rhombohedral Be3 Hg1 S2 Se2 (space group R3m, rhombohedral), (11-20) slab, film 5.5 angstroms in thickness
functional: DFT (PBEsol)
calculated band gap: 1.49 eV

tetragonal Ge1 O4 Sn1 (space group P-421m, tetragonal), (0 0 1) slab, film 12.2 angstroms in thickness
functional: HSE06 hybrid DFT
calculated band gap: 1.70 eV